Computed values

formula & space group & case & functional & remark & a$_{iso}$(⁹¹Zr) [MHz] \\
\hline
ordered Hf$_{0.5}$Zr$_{0.5}$O$_{2}$ & Pc & (H$_{i}$ + H$_{i}$) complex, polar orthorhombic phase, Hf and Zr in alternate (001) planes, charge -1, spin 1/2, about C1 symmetry, nucleus: Zr with 1 H at 2.10 Å and 7 O at 2.10 to 2.37 Å, with the most spin & HSE06 & hardly checked against measurements for such a metal; this charge is never the stable one; much of the isotropic part may be the PAW potential's error; the isotropic part is numerically unsure by about 3 MHz; the orbital term is left out, and may be large; the isotropic part lacks core polarization & 28.5 \\
monoclinic O$_{2}$Zr & - & point defect Ge$_{Zr}$, charge +1, spin 1/2, about C1 symmetry, nucleus: Zr with 7 O at 2.03 to 2.22 Å, 2.21 Å from the atom with the most spin & PBEsol on HSE06 geometries & the isotropic part is numerically unsure by about 3 MHz; the isotropic part lacks core polarization & 8.10 \\